When a neutral vacancy on the La sublattice (next to 2 As, 1 Ge and 3 Te) in La6Ge2AsTe3 (P-1) (36 atoms/cell) is calculated with LDA (remark: doubtful: the average over energy may be far from the value at the Fermi level itself, and can even change the other way), the density of states N(E) averaged over approximately EF ± 0.4 eV is 0.347 states/eV per atom.
When LuSc5IrO12 (P1) is calculated with HSE06, the ΔEf is -3.06 eV/atom.
When the (110) surface of NbVFe2 (P4/mmm) (3.9 Å film) is calculated with r2SCAN (remark: doubtful), the net magnetic moment μ is 0.36 Bohr magnetons per atom.
We ran r2SCAN on an Y atom occupying a Lu lattice site in LuPt2Si2 (P4/nmm) (substitution level 1/8) and found that its unit cell dimension a is 4.113 Å, its cell length c is 9.932 Å, its average distance from the dopant site to its 16 nearest neighbors is 3.190 Å and its ΔV/V (per-atom volumes) is 0.314 %.
When KClF2 (R-3m) is calculated with LDA, the electron effective mass is 1.10 mₑ.
We ran HSE06 on neutral antisite Pt on the Pd sublattice in CaPt3PdB (P6/mmm) (36-atom supercell, elemental reference states) (remark: doubtful: it includes the strain energy of another functional's geometry) and found that its ΔEf is 0.05 eV.
When the CsRu2As2(101) surface (I4/mmm) (d_slab = 7.7 Å) is calculated with PBEsol, the WF is 3.86 eV.
We ran HSE06 on the YbPb(101) surface (P4/mmm) (d_slab = 11.0 Å) and found that its calculated energy band gap is 0.00 eV.
We ran MACE-MPA-0 (machine-learned potential) on PbSi2Ge2O9 (Ama2) and found that its V/N is 13.3 A^3/atom.
When the TiWN2(11-20) surface (P3m1) (d_slab = 4.6 Å) is calculated with r²SCAN+D3(BJ), the surface energy per unit area is 1.71 J m⁻².
We ran HSE06 on a Sb atom occupying a Te lattice site (next to 3 Cd and 1 Zn) in Cd3ZnSeTe3 (Pmm2) (substitution level 1/12) and found that its calculated width of the largest electronic gap close to EF is 1.202 eV and its calculated electronic gap between occupied and empty levels is 0.000 eV.
We ran HSE06 on the RhIn2(10-10) surface (P-62m) (d_slab = 6.4 Å) and found that its WF is 4.29 eV.
When the L12 Pt3Sn(311) surface (Pm-3m) (d_slab = 7.2 Å) is calculated with vdW-DF2, the density of states N(E) averaged over approximately EF ± 0.2 eV is 0.721 states/eV per atom.
We ran PBEsol on HfIrSn (F-43m) and found that its bulk modulus is 159 GPa.
When the ZrRhAs(010) surface (Pnma) (d_slab = 7.8 Å) is calculated with HSE06 (remark: doubtful: it includes the strain energy of another functional's geometry), the surface energy per unit area is 2.14 J m⁻².
When Mo2VO6 (P4_2/mnm) is calculated with r2SCAN, the unit cell dimension a is 4.740 Å and the cell length c is 8.495 Å.
We ran optPBE-vdW on a neutral vacancy on the Ta sublattice (6-fold site) in HfTa3C2 (P6_3/mmc) (48-atom supercell, elemental reference states) (remark: doubtful: it includes the strain energy of another functional's geometry) and found that its ΔEf is 4.54 eV.
When the TiMo2(10-11) surface (P-3m1) (d_slab = 8.9 Å) is calculated with HSE06 (remark: doubtful: it includes the strain energy of another functional's geometry), the surface energy per unit area is 2.84 J m⁻².
When a Li atom occupying a Mg lattice site in BaMgAg (Pnma) (substitution level 1/8) is calculated with r2SCAN, the density of states N(E) averaged over approximately EF ± 0.4 eV is 0.654 states/eV per atom.
We ran SCAN+rVV10 on K2NaI3 (Immm) (remark: doubtful: it includes the strain energy of another functional's geometry) and found that its ΔEf is -1.76 eV/atom.
We ran PET-OMat-S (machine-learned potential) on Mn7P4 (P-6m2) and found that its ΔEf is -0.57 eV/atom.
When a neutral C self-interstitial in Hf2Ta2C3N (Pmmm) (32-atom supercell, elemental reference states) is calculated with r²SCAN+SOC (remark: doubtful: it includes the strain energy of another functional's geometry), the ΔEf is 3.76 eV.
We ran vdW-DF3-opt1 on the Ca5LaN4(010) surface (C2/m) (d_slab = 7.2 Å) (remark: doubtful: it includes the strain energy of another functional's geometry) and found that its surface energy per unit area is 0.97 J m⁻².
When a neutral vacancy on the Pd sublattice (site 3 of 4) in YNb2Pd9 (I4/mmm) (24 atoms/cell) is calculated with r2SCAN, the average outward displacement of the defect's nearest neighbors is -0.048 Å and the maximum displacement of a host atom from its unrelaxed position is 0.080 Å.
When an atomically thin sheet of Cu2SnCl6 is calculated with HSE12s, the ionization potential (IP) is 7.40 eV.
We ran TM on neutral antisite Ti on the Mo sublattice (site 3 of 3) in TiMo3S6Se2 (Pm) (24 atoms/cell) and found that its density of states N(E) averaged over approximately EF ± 0.4 eV is 0.558 states/eV per atom.
We ran HSE06 on MgYSc4Se8 (R3m) and found that its density of states N(E) averaged over approximately EF ± 0.4 eV is 0.409 states/eV per atom.
When a neutral O vacancy (next to 2 Nb and 1 Ti) in HfNb2TiO8 (C2) (36-atom cell, from the pure elements) is calculated with r2SCAN, the ΔEf is 4.58 eV.
We ran LDA on an Au atom occupying a Ni lattice site in CaNi3Cu2 (P6/mmm) (substitution level 1/18) and found that its density of states N(E) averaged over approximately EF ± 0.4 eV is 0.934 states/eV per atom.
When orthorhombic barium vanadium trisulfide is calculated with AM05, the density of states N(E) averaged over approximately EF ± 0.2 eV is 0.607 states/eV per atom, the spin polarization near EF is 76.85 % and the maximum spin magnetic moment on a single atom is 0.492 μ_B.
When the Sc4RhInGa2(11-20) surface (R-3m) (d_slab = 11.8 Å) is calculated with r²SCAN+rVV10+SOC, the density of states N(E) averaged over approximately EF ± 0.2 eV is 0.543 states/eV per atom.
When the (100) surface of PdSeI2 (P-1) (12.3 Å film) is calculated with LDA, the ionization potential (IP) is 5.61 eV.